With hybrid DFT (HSE06), we obtain for K_Ba in BaSr₂MgSi₂O₈ [P3̄m1] (remark: further charges may be stable) a (0/1-) acceptor level above the valence band of 0.67 eV and a (0/1-) acceptor level below the conduction band of 5.99 eV.
Calculations on a (101̄1) slab of Na₃InCl₆ [P3̄1c] (terminated by Cl over Na) with r2SCAN+rVV10 yield a shift of the outer Cl atoms toward the vacuum, relative to the slab midplane of -0.12 Å.
Calculations on O vacancy in cubic Y2O3 [Ia-3] with PBE0 yield a (2+/1+) double donor level above the valence band of 3.42 eV, a (1+/0) donor level above the valence band of 4.56 eV and a (0/1-) acceptor level above the valence band of 5.78 eV.
With r2SCAN+U, we obtain for the (100) surface of Ba2FeO3F [P4/nmm] (ending in Ba2FeO3F over Ba2FeO3F, from the bulk band edges) a conduction band minimum below the vacuum level of 1.12 eV.